First-principles data

MgHf2O5 [Cmcm], (001) surface, 10.4 Å film | PBEsol | electron affinity: 1.79 eV
fluorite-type CoSi2 [Fm-3m] | optB86b-vdW | density of states within about 0.2 eV of the Fermi level: 0.353 states/eV per atom | mean Fermi velocity: 7.340 10⁵ m/s
orthorhombic MoWN2 [Pnnm], (100) face, film thickness 4.9 Å | PET-OMAD-S (machine-learned potential) | surface energy: 1.81 J/m²
monoclinic ZnCd2S3 [C2] | Stillinger-Weber (force field) | volume: 23.1 Å³ per atom
beta-Sn3N4 [P63/m] | PBE (remark: doubtful) | shear modulus (Hill average): 33.24 GPa | Young's modulus (Hill average): 90.21 GPa | elastic constant C11: 137.6 GPa | elastic constant C12: 94.96 GPa | elastic constant C13: 62.81 GPa | elastic constant C33: 239.4 GPa [experiment: Sn3N4 (γ, spinel, Fd-3m): shear modulus 64 GPa (nanoindentation)]
rhombohedral NbHfCN [R3m] | PBE | volume: 11.6 Å³ per atom
tetragonal NiCo3Si8 [I4/mmm] | PBE | density of states within about 0.4 eV of the Fermi level: 0.259 states/eV per atom
quartz-type GeO2, (0001) face, film thickness 5.6 Å | HSE06@PBE | electron affinity: 5.42 eV